Calculated properties

EAM (force field) run on WPd2Ag [P4/mmm] finished: elastic modulus C44 = 49.11 GPa, Poisson's ratio (Voigt–Reuss–Hill average) = 0.381, longitudinal sound velocity vl (polycrystalline) = 3.663 km s⁻¹, transverse sound velocity vt of the polycrystalline aggregate = 1.607 km s⁻¹, Debye temperature (elastic) = 212.7 K
PET-MAD-S 1.6 (machine-learned potential) run on IrCsS2 [P-3m1, no. 164] finished: elastic modulus C44 = 28.94 GPa, Poisson's ratio (Voigt–Reuss–Hill average) = 0.280, longitudinal sound velocity vl (polycrystalline) = 4.099 km s⁻¹, transverse sound velocity vt of the polycrystalline aggregate = 2.264 km s⁻¹, Debye temperature (elastic) = 265.2 K
MACE-MPA-0 (machine-learned potential) run on BeBa3N2O [P4/mmm, no. 123] finished: elastic modulus C44 = 12.04 GPa, Poisson's ratio (Voigt–Reuss–Hill average) = 0.345
SevenNet-l3i5 (machine-learned potential) run on Al3Co4W [I4/mmm, no. 139] finished: elastic modulus C44 = 90.27 GPa, Poisson's ratio (Voigt–Reuss–Hill average) = 0.413, longitudinal sound velocity vl (polycrystalline) = 5.482 km s⁻¹, transverse sound velocity vt of the polycrystalline aggregate = 2.112 km s⁻¹, Debye temperature (elastic) = 307.6 K
SevenNet-0 (machine-learned potential) run on Zn2InGa3O8 [R-3m] finished: elastic modulus C44 = 52.54 GPa, Poisson's ratio (Voigt–Reuss–Hill average) = 0.333, longitudinal sound velocity vl (polycrystalline) = 6.284 km s⁻¹, transverse sound velocity vt of the polycrystalline aggregate = 3.143 km s⁻¹, Debye temperature (elastic) = 465.9 K
PET-OMat-S (machine-learned potential) run on RuTi2Hf [P4/mmm, no. 123] finished: elastic modulus C44 = 62.99 GPa, Poisson's ratio (Voigt–Reuss–Hill average) = 0.297, longitudinal sound velocity vl (polycrystalline) = 4.851 km s⁻¹, transverse sound velocity vt of the polycrystalline aggregate = 2.605 km s⁻¹, Debye temperature (elastic) = 336.5 K
SevenNet-0+D3(BJ) (machine-learned potential) run on Be2HgCd2Te5 [R3m, no. 160] finished: elastic modulus C44 = 6.35 GPa, Poisson's ratio (Voigt–Reuss–Hill average) = 0.400, longitudinal sound velocity vl (polycrystalline) = 3.091 km s⁻¹, transverse sound velocity vt of the polycrystalline aggregate = 1.261 km s⁻¹, Debye temperature (elastic) = 138.4 K
PBEsol run on ZrNiCuAl [F-43m] finished: elastic modulus C44 = 62.76 GPa, direction-averaged Drude plasma frequency = 3.476 eV, (ρλ)_avg over directions = 16.92 10⁻¹⁶ Ω m², Poisson's ratio (Voigt–Reuss–Hill average) = 0.350, longitudinal sound velocity vl (polycrystalline) = 5.655 km s⁻¹, transverse sound velocity vt of the polycrystalline aggregate = 2.717 km s⁻¹
MACE-MPA-0 (machine-learned potential) run on Sc3SbBi2 [P-3m1] finished: elastic modulus C44 = 45.60 GPa, Poisson's ratio (Voigt–Reuss–Hill average) = 0.261, longitudinal sound velocity vl (polycrystalline) = 3.945 km s⁻¹, transverse sound velocity vt of the polycrystalline aggregate = 2.244 km s⁻¹, Debye temperature (elastic) = 248.5 K
PBEsol run on Zn2Hg2SeTe3 [P3m1] finished: elastic modulus C44 = 14.95 GPa, Poisson's ratio (Voigt–Reuss–Hill average) = 0.334, longitudinal sound velocity vl (polycrystalline) = 3.195 km s⁻¹, transverse sound velocity vt of the polycrystalline aggregate = 1.594 km s⁻¹, Debye temperature (elastic) = 171.8 K
SevenNet-0 (machine-learned potential) run on Ag8Ge [I4/mmm, no. 139] finished: elastic modulus C44 = 15.24 GPa, largest normal-mode wavenumber at the simulation cell's Brillouin-zone center = 132.4 cm-1, Poisson's ratio (Voigt–Reuss–Hill average) = 0.431, longitudinal sound velocity vl (polycrystalline) = 3.340 km s⁻¹, transverse sound velocity vt of the polycrystalline aggregate = 1.164 km s⁻¹, Debye temperature (elastic) = 150.1 K
PET-MAD-S 1.6 (machine-learned potential) run on Zn3Cd2MgS6 [P3m1, no. 156] finished: elastic modulus C44 = 18.73 GPa, Poisson's ratio (Voigt–Reuss–Hill average) = 0.345, longitudinal sound velocity vl (polycrystalline) = 4.870 km s⁻¹, transverse sound velocity vt of the polycrystalline aggregate = 2.372 km s⁻¹, Debye temperature (elastic) = 283.2 K